Calculated properties

Compound  Space group  Case  Method  Remark  Result
4H-SiC  P63mc  interstitial C next to interstitial O, net spin 1 μB at charge -1 and 0 μB at charge -2  HSE06 + one-dimensional multiphonon theory  such values missed their lab check badly, and real capture can be far faster  σn (direct multiphonon, 300 K, q = -1) 2.4e-19 cm²; σn (direct multiphonon, 150 K, q = -1) 4.2e-22 cm²; σn (direct multiphonon, 450 K, q = -1) 3.2e-18 cm²; direct multiphonon electron capture coefficient at room temperature for the defect in charge state -1 4.7e-12 cm³/s; Eσ for electron capture near 300 K, initial charge state q = -1 0.19 eV
amorphous gallium zinc oxide with an atomic Ga:Zn ratio of 1:5  -  O atom (neighbours Zn at 1.91 Å (which has 4 O), Zn at 1.95 Å (4 O), Zn at 1.99 Å (4 O), Zn at 2.05 Å (4 O)), defect-free, quenched sample 7  HSE06 ΔSCF on r²SCAN geometries  not checked against measurements; a learned potential made the glass  XPS chemical shift ΔEb of the O 1s level relative to its mean in the defect-free film 0.02 eV